compound; case; functional; remark; result
ZrS2/Al2Se3 heterobilayer with polar α-In2Se3-type Al2Se3; (1×1)/(1×1) heterostructure, polar layer lattice-matched by strain and polarized away from the ZrS2 on its six-coordinate side; rev-vdW-DF2 with spin-orbit coupling; not checked against measurements; "valence band maximum of ZrS2 relative to that of the polar layer -0.228 eV; valence band edge Ev of ZrS2 referenced to the vacuum level beneath the polar layer -4.698 eV; CB offset of ZrS2 measured from the polar layer's CB edge -0.554 eV; conduction band edge Ec of ZrS2 with respect to the vacuum level beneath the polar layer -3.636 eV"
ML HfS2 atop polar ML CuGaP2Se6; √3×√3 on 1×1, 30° twist, polar layer lattice-matched by strain, its polarization P directed away from HfS2, contact at its Cu-free surface; rev-vdW-DF2; not checked against measurements; "valence band maximum of HfS2 relative to that of the polar layer -0.704 eV; valence band edge Ev of HfS2 referenced to the vacuum level beneath the polar layer -6.123 eV; CB offset of HfS2 measured from the polar layer's CB edge -0.381 eV; conduction band edge Ec of HfS2 with respect to the vacuum level beneath the polar layer -4.938 eV"